| Crystal | Case | Functional | Remark | Length of the shortest hafnium–oxygen bond [angstrom] | Maximum Hf–O bond length [angstrom] | Surface–adsorbate Hf–Br bond length [angstrom] |
|---|---|---|---|---|---|---|
| (-111)-oriented monoclinic HfO2 after surface hydroxylation (2.3 × 10¹⁴ terminal and 2.3 × 10¹⁴ bridging OH groups/cm²) | surface Hf atom (bonded to 6 O, and to Br of the adsorbate; 1.5 Å below the adsorbate-free surface's top heavy atom) beside the adsorbed product of the step O-HfBr3* + H2O → O-HfBr2(OH)* + HBr (earlier: HfBr4 binds at O-H and loses Br as HBr), surface coverage 0.76 nm⁻² | r²SCAN+rVV10 | the product may have lower forms | 2.04 | 2.41 | 2.90 |